Simulation summary

r2SCAN+rVV10 predicts that a gain peak (mostly the symmetric N-H stretch of NH2 bonded to Ge) in the infrared difference spectrum (after less before, reacting groups only, field normal to the surface, 20 cm-1 line width) of the step NH3(g) → NH2* + H* (at neighbouring atoms of two dimers in one row (bare Ge and bare Ge)) on adsorbate-free Si(001)-(2x1) (slab model with a cell area of 2.4 nm²) (remark: not checked against measurements; the product may have lower forms) has an infrared intensity gained (per cell, as that of one line of the same height) of 2.3 km/mol.

r2SCAN+rVV10 predicts that a gain peak (mostly the bend of OH bonded to Mg and Si) in the infrared difference spectrum (after less before, reacting groups only, field normal to the surface, 20 cm-1 line width) of the step Mg-O-H* + Hf(NMe2)4 → Mg-O-Hf(NMe2)3* + HNMe2 (earlier: MgCp2 binds at O-H and loses Cp as CpH, then H2O replaces the grafted group's Cp with OH, releasing CpH) on α-cristobalite SiO2(101) with 4.9 single silanols per nm² (1.6 nm² cell) (remark: not checked against measurements; other bonds also changed, which the equation doesn't show; the product may have lower forms) has an infrared intensity gained (per cell, as that of one line of the same height) of 92 km/mol.

r2SCAN+rVV10 gives a gain peak (mostly the symmetric C-H stretch of CH3 bonded to Sn) in the infrared difference spectrum (after less before, reacting groups only, field normal to the surface, 20 cm-1 line width) of the step O-SnMe3* + H2O → O-SnMe2(OH)* + CH4 (earlier: SnMe4 binds at O-H and loses Me as CH4) on a-InGaZnO₄ (6.9 OH/nm²) (slab model with a cell area of 1.2 nm²) (remark: not checked against measurements; one small patch, and a learned potential made the glass; the product may have lower forms) an infrared intensity gained (per cell, as that of one line of the same height) of 1.7 km/mol.

r2SCAN+rVV10 predicts that a gain peak (mostly the Ge-H stretch of GeH bonded to two Ge and Si) in the infrared difference spectrum (after less before, reacting groups only, field normal to the surface, 20 cm-1 line width) of the step Si-H* + Hf(NMe2)4 → Si-Hf(NMe2)3* + HNMe2 on H:Si₀.₅Ge₀.₅(100)-2×1 with both atoms of every dimer singly H-terminated (slab model with a cell area of 1.2 nm²) (remark: not checked against measurements; one random arrangement of the alloy; the product may have lower forms) has an infrared intensity gained (per cell, as that of one line of the same height) of 22 km/mol.

r2SCAN+rVV10 predicts that a gain peak (mostly the C-O stretch of O bonded to C and Ru; the higher in wavenumber of 2 such) in the infrared difference spectrum (after less before, reacting groups only, field normal to the surface, 20 cm-1 line width) of the step W(CO)6 → W(CO)5* + CO* on bare Ru(0001) (1.0 nm² cell) (remark: not checked against measurements; the product may have lower forms) has an infrared intensity gained (per cell, as that of one line of the same height) of 1.6 km/mol.

r2SCAN+rVV10 gives a gain peak (mostly the N-H stretch of hydrogen-bonded NH2 bonded to Hf and Si) in the infrared difference spectrum (after less before, reacting groups only, field normal to the surface, 20 cm-1 line width) of the step N-H* + HfCl4 → N-HfCl3* + HCl on β-Si₃N₄(0001) with NH₂ and NH coverages of 6.0 and 6.0 nm⁻² (slab model with a cell area of 1.5 nm²) (remark: not checked against measurements; the product may have lower forms) an infrared intensity gained (per cell, as that of one line of the same height) of 30 km/mol.

r2SCAN+rVV10 predicts that a gain peak (mostly the C-H stretch of CH3 bonded to two Rh; the lower in wavenumber of 2 such) in the infrared difference spectrum (after less before, reacting groups only, field normal to the surface, 20 cm-1 line width) of the step AlMe3 → AlMe2* + Me* on bare Rh(111) (1.0 nm² cell) (remark: not checked against measurements; the product may have lower forms) has an infrared intensity gained (per cell, as that of one line of the same height) of 1.0 km/mol.

r2SCAN+rVV10 predicts that a gain peak (mostly the umbrella of CH3 bonded to C; the highest in wavenumber of 3 such) in the infrared difference spectrum (after less before, reacting groups only, field normal to the surface, 20 cm-1 line width) of the step ZnEt2 → ZnEt* + Et* on bare molybdenum (110) substrate (slab model with a cell area of 1.1 nm²) (remark: not checked against measurements; the product may have lower forms) has an infrared intensity gained (per cell, as that of one line of the same height) of 2.3 km/mol.

r2SCAN+rVV10 predicts that a gain peak (mostly the N-H stretch of weakly hydrogen-bonded NH bonded to three Al; the lower in wavenumber of 2 such) in the infrared difference spectrum (after less before, reacting groups only, field normal to the surface, 20 cm-1 line width) of the step O-H* + MoO2Cl2 → O-MoO2Cl* + HCl on AlN(101̄0) passivated with one OH group on every outermost Al and one H atom on every outermost N (slab model with a cell area of 0.9 nm²) (remark: not checked against measurements; the product may have lower forms) has an infrared intensity gained (per cell, as that of one line of the same height) of 4.0 km/mol.